Calculated properties

When interstitial Ti in monoclinic HfO2 in P21/c (net spin 0 μB at charge +2 and 1 μB at charge +1) is calculated with HISS (remark: the spin is unsure; a lower electronic state was found; such values missed their lab check), the relaxation energy (charge +2, from the geometry of charge +1) is 0.90 eV, the Huang Rhys factor (charge +2, from the geometry of charge +1) is 19, the effective phonon energy (charge +2, along the +2/+1 configuration coordinate) is 40 meV, the relaxation energy (charge +1, from the geometry of charge +2) is 0.88 eV, the Huang Rhys factor (charge +1, from the geometry of charge +2) is 19 and the effective phonon energy (charge +1, along the +2/+1 configuration coordinate) is 38 meV.
We ran HISS on the Au interstitial (Au_i) in 4H-silicon carbide in P63mc, No. 186 (net spin 0 μB at charge +1 and 1 μB at charge 0, in a metastable form at charge +1) (remark: one charge is never the lowest (negative U); such values missed their lab check) and found that its relaxation energy (charge +1, from the geometry of charge 0) is 0.78 eV, its Huang Rhys factor (charge +1, from the geometry of charge 0) is 30, its effective phonon energy (charge +1, along the +1/0 configuration coordinate) is 23 meV, its relaxation energy (charge 0, from the geometry of charge +1) is 0.82 eV, its Huang Rhys factor (charge 0, from the geometry of charge +1) is 31 and its effective phonon energy (charge 0, along the +1/0 configuration coordinate) is 24 meV.
When the Ca interstitial (Ca_i) in silicon-I (net spin 0 μB at charge +2 and 1 μB at charge +1) is calculated with HISS (remark: such values missed their lab check), the relaxation energy (charge +2, from the geometry of charge +1) is 0.02 eV, the Huang Rhys factor (charge +2, from the geometry of charge +1) is 0.73, the effective phonon energy (charge +2, along the +2/+1 configuration coordinate) is 33 meV, the relaxation energy (charge +1, from the geometry of charge +2) is 0.02 eV, the Huang Rhys factor (charge +1, from the geometry of charge +2) is 0.67 and the effective phonon energy (charge +1, along the +2/+1 configuration coordinate) is 30 meV.
We ran hybrid DFT (HSE06) on substitutional Ge on the N site (Ge_N) in β-silicon nitride in P63/m, No. 176 (on the N site with 3 Si neighbours at a mean 1.73 Å, net spin 0 μB at charge +1 and 1 μB at charge 0) (remark: one charge is never the lowest (negative U); such values missed their lab check) and found that its relaxation energy (charge +1, from the geometry of charge 0) is 1.02 eV, its Huang Rhys factor (charge +1, from the geometry of charge 0) is 27, its effective phonon energy (charge +1, along the +1/0 configuration coordinate) is 32 meV, its relaxation energy (charge 0, from the geometry of charge +1) is 1.38 eV, its Huang Rhys factor (charge 0, from the geometry of charge +1) is 50 and its effective phonon energy (charge 0, along the +1/0 configuration coordinate) is 24 meV.